ordered CaMg0.5Zn0.5 (P4/mmm) by r2SCAN => width of hyperbolic range 0.00 eV, mean interband ε2 from 800 to 2500 nm 7.4
Y(OH)2Br (P21/m) by r2SCAN+rVV10 => formation energy -2.23 eV/atom
KNaMgH4 (Cmcm) by r2SCAN shifted to the HSE06 gap => onset of direct absorption at 1 per μm 4.70 eV, theoretical onset above band gap 0.25 eV, onset of direct absorption at 10 per μm 4.95 eV, direct absorption at 589 nm 0.00 per μm, efficiency of an ideal solar cell 0.5 μm thick by direct absorption 0.0 %
CuRb2Cs3Sb2 (R-3m) by HSE06 => theoretical least direct gap 1.81 eV, theoretical band gap with spin-orbit coupling 1.36 eV, theoretical least direct gap with spin-orbit coupling 1.71 eV
Zr4AuN3 (P63/mmc) by r2SCAN => colour CIELAB (L*) 83, colour CIELAB (a*) -2, colour CIELAB (b*) 7, colour CIELAB (C*) 8
Ga4Au3MgBa2 (P-4m2) by r2SCAN => quadrupole coupling size (Mg) 2.04 MHz, highest NQR line (Mg) 0.611 MHz
Mo2InRbO8 (Pnma) by r2SCAN => mean electron effective mass 3.90 m_e
La4SnPTe2 (P2/m) by r2SCAN+rVV10 => band centre from the Fermi level (filled shells, Te 5p) -3.54 eV